With rev-vdW-DF2, we obtain for a bilayer of GaSe-type Ga2SSe (S-Ga-Ga-Se from the bottom) on GaS sliding from AbbA BccB to AbbA CaaC stacking (stacking sequence read from the bottom up, capital letters denote anions, lattice-matched by strain) (remark: not checked against measurements; sensitive to the choice of valence shells) an interlayer binding energy (in AbbA BccB stacking) of 15.67 meV/Å², a sliding barrier (out of AbbA BccB stacking) of 14.46 meV per unit cell, a sliding barrier per area (out of AbbA BccB stacking) of 1.257 meV/Å², a sliding barrier (out of AbbA CaaC stacking) of 14.21 meV per unit cell and a peak interlayer shear stress (out of AbbA BccB stacking) of 300 MPa.
With LDA, we obtain for a sliding vdW homobilayer of GaS (0° twist, initial stacking AbbA BccB, final stacking AbbA CaaC) (+4% equibiaxial strain, bottom-up stacking notation, uppercase anions) (remark: not checked against measurements; the LDA lacks long-range dispersion) an interlayer binding energy of 9.20 meV/Å².
Calculations on a bilayer of PtSSe (S-Pt-Se from the bottom) on GaS sliding from AbbA BaC to AbbA CbA stacking (sites lettered from the bottom, anions in capitals, strained to a common lattice) with rev-vdW-DF2 (remark: not checked against measurements; sensitive to the choice of valence shells) yield an interlayer binding energy (in AbbA CbA stacking) of 18.31 meV/Å², a sliding barrier (out of AbbA CbA stacking) of 26.13 meV per unit cell, a sliding barrier per area (out of AbbA CbA stacking) of 2.311 meV/Å², a sliding barrier (out of AbbA BaC stacking) of 11.91 meV per unit cell and a peak interlayer shear stress (out of AbbA CbA stacking) of 546 MPa.
Calculations on a bilayer of α-In2Se3-type In2Te3 (fourfold side up) on α-In2Se3-type In2Te3 (fourfold side down) sliding from AbBcA BcAaB to AbBcA CaBbC stacking (anion positions in capital letters, lowest atomic plane first) with optB86b-vdW (remark: not checked against measurements; a layer's own planes slip at some shifts, so it may keep its form only by symmetry; sensitive to the choice of valence shells) yield an interlayer binding energy (in AbBcA BcAaB stacking) of 22.52 meV/Å².
With rev-vdW-DF2, we obtain for a parallel bilayer of GaSe-type AlTe sliding from AbbA BccB to AbbA CaaC stacking (sites lettered from the bottom, anions in capitals) (remark: not checked against measurements; sensitive to the choice of valence shells) an interlayer binding energy of 15.66 meV/Å², a sliding barrier of 18.56 meV per unit cell, a sliding barrier per area of 1.283 meV/Å² and a peak interlayer shear stress of 275 MPa.
Calculations on a stack of MoS2, MoS2 and WS2 (bottom to top) in AbA CaC BcB stacking (stacking sequence read from the bottom up, capital letters denote anions, lattice-matched by strain) with rev-vdW-DF2 (remark: not checked against measurements; this method probably binds layers somewhat too strongly) yield an interlayer binding energy (per interface) of 22.63 meV/Å².
With LDA, we obtain for a bilayer of WSiGeN4 (N-Si-N-W-N-Ge-N from the bottom) sliding from AbBcBbA BcCaCcB to AbBcBbA CaAbAaC stacking (anion positions in capital letters, lowest atomic plane first) (remark: not checked against measurements; the LDA lacks long-range dispersion) an interlayer binding energy (in AbBcBbA CaAbAaC stacking) of 10.65 meV/Å².
Calculations on a bilayer of PtSSe (Se-Pt-S from the bottom) on PtSe2 sliding from AbC AcB to AbC BaC stacking (sites lettered from the bottom, anions in capitals, strained to a common lattice) with optB86b-vdW (remark: not checked against measurements; sensitive to the choice of valence shells) yield an interlayer binding energy (in AbC BaC stacking) of 23.90 meV/Å², a sliding barrier (out of AbC BaC stacking) of 28.53 meV per unit cell, a sliding barrier per area (out of AbC BaC stacking) of 2.451 meV/Å², a sliding barrier (out of AbC AcB stacking) of 26.31 meV per unit cell and a peak interlayer shear stress (out of AbC BaC stacking) of 586 MPa.
With optB86b-vdW, we obtain for a 4-layer stack of H-MoTe2 in AbA CaC BcB CbC stacking (anion positions in capital letters, lowest atomic plane first) (remark: not checked against measurements; sensitive to the choice of valence shells) an interlayer binding energy (per interface) of 25.30 meV/Å².
With rev-vdW-DF2, we obtain for a PtSSe/HfS2 van der Waals bilayer sliding from AbC AbC to AbC BcA stacking, upper PtSSe layer with Se facing HfS2, S facing vacuum and Pt in between (stacking sequence read from the bottom up, capital letters denote anions, lattice-matched by strain) (remark: not checked against measurements; sensitive to the choice of valence shells) an interlayer binding energy (in AbC AbC stacking) of 19.29 meV/Å², a sliding barrier (out of AbC AbC stacking) of 25.25 meV per unit cell, a sliding barrier per area (out of AbC AbC stacking) of 2.222 meV/Å², a sliding barrier (out of AbC BcA stacking) of 7.63 meV per unit cell and a peak interlayer shear stress (out of AbC AbC stacking) of 479 MPa.
With optB86b-vdW, we obtain for a parallel MoS2 bilayer whose stacking order changes from AbA BcB to AbA CaC as one layer slides over the other (anion positions in capital letters, lowest atomic plane first) (remark: not checked against measurements; this method probably binds layers somewhat too strongly) an interlayer binding energy of 25.02 meV/Å², a sliding barrier of 15.43 meV per unit cell and a sliding barrier per area of 1.783 meV/Å².
Calculations on an α-In2Se3-type Ga2S3 bilayer with the fourfold sides facing outward, sliding AbBcA BaCcB → AbBcA CbAaC (anion positions in capital letters, lowest atomic plane first) with optB86b-vdW (remark: not checked against measurements; this method probably binds layers somewhat too strongly) yield an interlayer binding energy of 20.20 meV/Å².
With rev-vdW-DF2, we obtain for a vertical stack of monolayer InSe (top) and polar monolayer α-In2Se3 (bottom) (commensurate 1×1 on 1×1 cell with the polar layer strained, its dipole moment away from InSe, contact on its octahedrally coordinated side) (remark: not checked against measurements; sensitive to the choice of valence shells) an interlayer binding energy of 17.22 meV/Å² and an interlayer spacing between the facing atomic planes of 2.910 Å.